When CH3 adsorbed on Ir(211) (A = 1.09 nm²) is calculated with rev-vdW-DF2 (remark: the surface itself rearranges; at best metastable in rev-vdW-DF2; a forced packing, past saturation), the surface work function at 13.7 adsorbates/nm² is 4.57 eV and the mean Bader charge per adsorbate at 13.7 per nm² is -0.15 e.
When the bare (100) face of copper (supercell area of 1.01 nm²) is calculated with r2SCAN+rVV10, the surface work function is 4.66 eV.